First-principles data

Crystal; Symmetry; Method; Hyperbolic bandwidth [eV]; Average interband contribution to Im(ε) in the 800–2500 nm range
Pd2Si; R-3m; r2SCAN meta-GGA; 0.00; 22
LaMn2Rh3; P6/mmm; r2SCAN meta-GGA; 0.00; 49
VFeCo2; P4/mmm; r2SCAN meta-GGA; 0.00; 31
Y2RhPtAl4; Amm2; r2SCAN meta-GGA; 0.00; 26
Cu5Zn4Ga; P4/mmm; r2SCAN meta-GGA; 0.00; 9.9
Zr2Ni; C2/m; r2SCAN meta-GGA; 0.00; 45
Y3Pd4In4; Immm; r2SCAN meta-GGA; 0.00; 39
Hf3RhPd2Al3; P-62m; r2SCAN meta-GGA; 0.00; 39
Ca2Pd4Sn3Bi; P-4m2; r2SCAN meta-GGA; 0.00; 40
La3Mg2Co; Cmmm; r2SCAN meta-GGA; 0.00; 48
Zn8Si; I4/mmm; r2SCAN meta-GGA; 0.00; 51
Pt7BiSb2; I4/mmm; r2SCAN meta-GGA; 0.00; 59
Y2AgIn; P4/mmm; r2SCAN meta-GGA; 0.00; 23
YScGa2; Amm2; r2SCAN meta-GGA; 0.00; 24
Mg4Ga2Sn3; P-1; r2SCAN meta-GGA; 0.00; 42
CaMg6Cu6; Immm; r2SCAN meta-GGA; 0.00; 41
Ca2LaMg; P4mm; r2SCAN meta-GGA; 0.00; 37
Cu6Ga6Sn; Immm; r2SCAN meta-GGA; 0.00; 68
SrNi2Sb2; P4/nmm; r2SCAN meta-GGA; 0.00; 26
Y3Ru2Au; P4/mmm; r2SCAN meta-GGA; 0.00; 35
PrNi; Cmcm; r2SCAN meta-GGA; 0.00; 30
La3ZnO; Cmcm; r²SCAN+rVV10; 0.00; 43
Nb6Mo5Al; Immm; r2SCAN meta-GGA; 0.00; 60
Cu2MgMnS4; I-42m; r2SCAN meta-GGA; 0.00; 13
ZrNi5Al4; P4/mmm; r2SCAN meta-GGA; 0.00; 18
Mg2Zn; P-62m; r2SCAN meta-GGA; 0.00; 77
Sr2Ag4In5; Fmmm; r2SCAN meta-GGA; 0.00; 48
YScCu2Si2; P-3m1; r2SCAN meta-GGA; 0.00; 31
Y3Te2Se2; C2/m; r²SCAN+rVV10; 0.07; 2.8
Ag3Ga4; C2/m; r2SCAN meta-GGA; 0.00; 70
Pt5Al2Si; Pbam; r2SCAN meta-GGA; 0.00; 36
Sr3Ag2Au3; Cmcm; r2SCAN meta-GGA; 0.00; 35